HSE06 on r2SCAN geometries predicts that an O atom (bonded to 1 In, 1 Ga and 1 Zn; 3.19 Å from the defect) at an O vacancy (charge +2; the missing O was bonded to 1 In and 2 Ga; nearest metals Ga at 1.9 Å, Ga at 2.2 Å, In at 2.7 Å, Ga at 3.2 Å and Zn at 3.5 Å) in low-density amorphous InGaZnO$_{4}$ (5.24 g/cm³) (remark: such values missed their lab check; a learned potential made the glass) has a quadrupole coupling C_Q of ¹⁷O of 4.08 MHz.